DFT results

[r2SCAN] Cm2CF2 [P-3m1, #164]: convex hull distance ΔE_hull = 0.0 meV/atom, cohesive energy = 5.80 eV atom⁻¹, ρ = 11.09 g/cm³, net magnetic moment = 0.00 μB per formula unit, ΔE_f with SOC = -2.388 eV atom⁻¹
[r2SCAN] Li8SbS6 [R-3, #148]: convex hull distance ΔE_hull = 67 meV/atom, cohesive energy = 3.40 eV atom⁻¹, ρ = 2.42 g/cm³, ΔE_f with SOC = -1.209 eV atom⁻¹